O_i in a-In-Ga-O (In:Ga = 3:1) / HISS (remark: a learned potential made the glass; not checked against measurements; it may sooner change its charge at some sites; a lower hop is often missed) / standard deviation over sites of the lowest single-hop barrier (charge -2, the spare oxide ion moves on) 0.36 eV
one H sitting in an O vacancy of amorphous In-Y oxide having In:Y = 5:1 / HISS (remark: a learned potential made the glass; not checked against measurements; in r2SCAN it would probably ionise first at some sites) / standard deviation over sites of the lowest single-hop barrier (charge +1, from H on metal to a hydroxyl) 0.36 eV / standard deviation over sites of the lowest single-hop barrier (charge +1, H moves among the metals) 0.77 eV
O_i defect in amorphous In-Ga-Zn oxide, cation ratio In:Ga:Zn = 2:1:2 / HISS (remark: a learned potential made the glass; not checked against measurements; it may sooner change its charge at some sites; a lower hop is often missed) / standard deviation over sites of the lowest single-hop barrier (charge -2, the spare oxide ion moves on) 0.32 eV
chlorine interstitial in a-InGaZnO₄ / DD-PBE0 (remark: a learned potential made the glass; not checked against measurements; a lower hop is often missed; one hop doesn't show how mobile it is) / standard deviation over sites of the lowest single-hop barrier (charge -1, Cl moves to another place) 0.67 eV